[DFT-r2SCAN] NbW₃CN₃ (space group Pmm2, orthorhombic): DOS near E_F (about ±0.2 eV) = 0.381 states/eV per atom
[DFT-r2SCAN] Ti2Pt2Ni2InAl (space group P-4m2), +0.5% uniaxial strain along [001]: DOS near E_F (about ±0.2 eV) = 0.762 states/eV per atom